Calculated properties

With DFT-PBEsol, we obtain for wurtzite GaN co-doped with Zn (8.33% of cation sites) and Zr (8.33% of cation sites) ((0001) film at -2% biaxial strain, one quasi-random Ga40Zn4Zr4N48 cell, uniform polarization reversal through the layered hexagonal structure) (remark: the same calculation in r2SCAN+rVV10 missed its lab check; real films switch at far lower fields) an intrinsic Ec from the steepest slope of the path (forward) of 42.1 MV/cm and an intrinsic coercive field from max. dE/dP along the path, backward switching of 40.8 MV/cm.
With DFT-PBEsol, we obtain for polar orthorhombic (Pca21) ZrO2 with La on 6.25% of the cation sites and compensating vacancies on 1.56% of the O sites ((001) film at -2% biaxial strain, one quasi-random Zr30La2O63 cell, uniform polarization reversal with oxygen crossing the cation planes, through Pbcm) (remark: the same calculation in r2SCAN+rVV10 missed its lab check; real films switch at far lower fields) an intrinsic Ec from the steepest slope of the path (forward) of 15.5 MV/cm and an intrinsic coercive field from max. dE/dP along the path, backward switching of 13.8 MV/cm.
With DFT (LDA), we obtain for polar orthorhombic (Pca21) Hf0.5Zr0.5O2 with Sn on 6.25% of the cation sites ((111) film at -2% biaxial strain, one quasi-random Hf15Zr15Sn2O64 cell, uniform polarization reversal with the polar and spacer layers swapping roles) (remark: the same calculation in r2SCAN+rVV10 missed its lab check; real films switch at far lower fields) an intrinsic Ec from the steepest slope of the path (forward) of 11.7 MV/cm and an intrinsic coercive field from max. dE/dP along the path, backward switching of 11.4 MV/cm.
With DFT (LDA), we obtain for polar orthorhombic (Pca21) ZrO2 with Be on 3.12% of the cation sites and compensating vacancies on 1.56% of the O sites ((111) film at +2% biaxial strain, one quasi-random Zr31BeO63 cell, uniform polarization reversal through the tetragonal structure) (remark: the same calculation in r2SCAN+rVV10 missed its lab check; real films switch at far lower fields) an intrinsic Ec from the steepest slope of the path (forward) of 11.8 MV/cm and an intrinsic coercive field from max. dE/dP along the path, backward switching of 6.1 MV/cm.
Calculations on polar orthorhombic ZrO2 (No. 29) with 3.12% of the anions replaced by N and 1.56% of the O sites vacant to balance charge ((111) film at -2% biaxial strain, Zr32O61N2 cell, uniform polarization reversal with oxygen crossing the cation planes, through Pbcm) with r2SCAN+rVV10 (remark: this method missed its lab check; real films switch at far lower fields) yield an intrinsic Ec from the steepest slope of the path (forward) of 14.4 MV/cm and an intrinsic coercive field from max. dE/dP along the path, backward switching of 14.1 MV/cm.
Calculations on wurtzite AlN with Ca on 8.33% of the cation sites and Ti on 8.33% of the cation sites ((0001) film at -2% biaxial strain, one quasi-random Al40Ca4Ti4N48 cell, uniform polarization reversal through the layered hexagonal structure) with DFT-PBEsol (remark: the same calculation in r2SCAN+rVV10 missed its lab check; real films switch at far lower fields) yield an intrinsic Ec from the steepest slope of the path (forward) of 37.9 MV/cm and an intrinsic coercive field from max. dE/dP along the path, backward switching of 37.1 MV/cm.
With DFT (LDA), we obtain for polar orthorhombic (Pca21) HfO2 with Sc on 6.25% of the cation sites and compensating vacancies on 1.56% of the O sites ((111) film at 0% biaxial strain, one quasi-random Hf30Sc2O63 cell, uniform polarization reversal with the polar and spacer layers swapping roles) (remark: the same calculation in r2SCAN+rVV10 missed its lab check; real films switch at far lower fields) an intrinsic Ec from the steepest slope of the path (forward) of 15.7 MV/cm and an intrinsic coercive field from max. dE/dP along the path, backward switching of 14.3 MV/cm.
Calculations on wurtzite AlN co-doped with Mg (16.7% of cation sites) and Zr (16.7% of cation sites) ((0001) film at -1% biaxial strain, one quasi-random Al32Mg8Zr8N48 cell, uniform polarization reversal through the layered hexagonal structure) with r2SCAN+rVV10 (remark: this method missed its lab check; real films switch at far lower fields) yield an intrinsic Ec from the steepest slope of the path (forward) of 27.9 MV/cm and an intrinsic coercive field from max. dE/dP along the path, backward switching of 27.4 MV/cm.